Simulation summary

[PBEsol] InGaN2 in P3m1, (11-20) surface, 10.1 Å film: ionisation energy = 5.44 eV
[PBE0@PBE] MgGeO2 in Pnma, (001) surface, 15.1 Å film: ionisation energy = 6.10 eV
[HSE06@PBE] tetragonal HfO2 (100), 5.3 Å thick film: ionisation energy = 5.75 eV
[LAK] Ba1 Cl1 H1, (100)-oriented slab, thickness: approx. 9 Å: ionisation energy = 5.11 eV
[HSE06@PBE] H1 O3 P1 Sn1 in Cc, 2D form, 1L: ionisation energy = 6.84 eV
[HSE06@PBE] CsLiS in P63/mmc, (11-20) surface, 8.5 Å film: ionisation energy = 4.33 eV
[HSE06@PBE] Ge2SeS, sheet: ionisation energy = 5.00 eV
[PBE] Bi2 Sn1 Zn1 (11-20) in R3m, 4.7 Å thick film: ionisation energy = 4.42 eV